According to DFT (r2SCAN), Ar bound to the Al vacancy in cobalt monoaluminide in Pm-3m, cubic (Ar surrounded by 8 Co and 6 Al, including the cost of creating the vacancy, relative to gas-phase Ar and pure elemental Al) (remark: not checked against measurements; run without spin, though r2SCAN would give the crystal moments) has a solution energy without ZPE correction of 10.31 eV and a ZPE-corrected solution energy of 10.34 eV.

At the transition-state theory on PBEsol with r2SCAN+rVV10's prefactor level, an isolated Ta adatom on the clean p(2×2) buckled-dimer Ge(100) surface (remark: the same calculation in r2SCAN+rVV10 missed its lab check on barriers; it lies within the top layers, so is no ordinary adatom; assumes that the spin changes freely along the path) shows a hopping rate per path in the easiest direction at 25 °C of 3.3e-32 s⁻¹, a hopping rate per path in the easiest direction at 100 °C of 2.6e-23 s⁻¹, a hopping rate per path in the easiest direction at 250 °C of 3.6e-13 s⁻¹ and a hopping rate per path in the easiest direction at 400 °C of 1.5e-07 s⁻¹.

At the HSE06 on r2SCAN geometries level, Si-doped BP (F-43m, 3.12% of P sites substituted, 1.3×10²¹ cm⁻³) (periodic neutral impurities, r2SCAN lattice of the undoped host, spin-orbit coupling neglected) (remark: not checked against measurements) shows a shift of the valence band maximum on doping, referenced to the host atomic cores of 0.202 eV, a retained spectral weight at the valence band maximum (VBM) of 95 %, a Si share of the VB edge of 3.5 %, a ΔE$_{CBM}$ (doped minus undoped, host cores aligned) of 0.070 eV, a remaining spectral weight at the bottom of the conduction band of 99 % and a Si character of the CBM of 1.0 %.

At the HSE06-D3(BJ) level, the band of the O-H stretch of weakly hydrogen-bonded OH bonded to Si (the higher in wavenumber of 2 such; one mode per cell) at the reacting site before the step O-HfBr3* + NH3 → O-HfBr2(NH2)* + HBr (earlier: HfBr4 binds at O-H and loses Br as HBr) on α-cristobalite SiO2(101) with 4.9 single silanols per nm² (1.6 nm² cell) shows an average bond length for the stretching mode of 0.959 Å.

According to r2SCAN+rVV10 on r2SCAN geometries, cleavage through a sheet of Ta on Ir sites in the (111) plane of Ir in Fm-3m (3.91 Ta per nm² or 1 per 4 primitive cells of the plane, neutral cell, cut between atomic planes 2.22 Å apart) (remark: the same calculation in r2SCAN missed its lab check) has a segregation energy per Ta atom from the bulk to the relaxed fracture surface (negative for an embrittler) of 0.32 eV and a change in relaxed work of separation ΔW$_{sep}$/W$_{sep}$,0 relative to the pure crystal of 3.4 %.

According to r2SCAN on r2SCAN+rVV10 geometries, a surface O atom (bonded to Zn, and to Sn of the adsorbate; 0.5 Å above the adsorbate-free surface's top heavy atom) beside the adsorbed product of the step O-H* + SnBr4 → O-SnBr3* + HBr on (0001) face of wurtzite-structure ZnO after hydroxylation, carrying 5.6 OH bridges per nm² (coverage 0.92 × 10¹⁴ cm⁻²) (remark: the slab has an unscreened polarization field; the product may have lower forms) has a ground-state QTAIM charge of O of -1.16 e and a Q$_{Bader}$ of O (final state, incl. core-hole charge) of -0.74 e.

According to DFT (r2SCAN), a Zn atom (bonded to 4 O; 2.85 Å from the defect) at an O vacancy holding two H (charge +2; as one H on metal and a hydroxyl; the missing O was bonded to 3 In and 1 Zn; nearest metals Zn at 1.8 Å, In at 2.2 Å, In at 2.3 Å, In at 2.8 Å and In at 3.0 Å) in amorphous In-Zn oxide (In:Zn = 1:1) (remark: not checked against measurements; a learned potential made the glass; without the cell's charged background, about 0.2 eV higher per unit of positive charge; with the core hole its sign may differ) has an initial-state Zn 1s core-level binding energy shift relative to the Zn average in the defect-free film of 0.05 eV and a change in the atom's initial-state Zn 1s binding energy on introducing the defect of -0.02 eV.

According to RPBE on r2SCAN geometries, a single interstitial Si atom in a-Pd$_{80}$Si$_{20}$ (inserted into the largest voids, then relaxed, average over sites) (remark: the same calculation in r2SCAN missed its lab check; a learned potential made the glass; some hops end in hardly any well; single hops understate the barrier to diffusion) has a lowest hopping barrier (single jump) of 0.46 eV.